rev-vdW-DF2 run on Sn2GeSi5 in R3m finished: formation enthalpy = 0.16 eV atom⁻¹
r2SCAN+SOC run on Mg2NbIn in P4/mmm finished: formation enthalpy = -0.03 eV atom⁻¹
HSE06 hybrid DFT run on Cu2ZrBi2 in P-3m1 finished: formation enthalpy = -0.16 eV atom⁻¹
r2SCAN meta-GGA run on TiPtAu2 in P4/mmm finished: formation enthalpy = -0.33 eV atom⁻¹
r2SCAN meta-GGA run on WTi3C4 in I4/mmm finished: formation enthalpy = -0.85 eV atom⁻¹
PET-OMAD-S (machine-learned potential) run on Ti3InSi2 in No. 123 finished: formation enthalpy = -0.49 eV atom⁻¹
SevenNet-l3i5 (machine-learned potential) run on NiAuSn4 in No. 123 finished: formation enthalpy = -0.14 eV atom⁻¹
r2SCAN meta-GGA run on Na5H4F in No. 166 finished: formation enthalpy = -0.82 eV atom⁻¹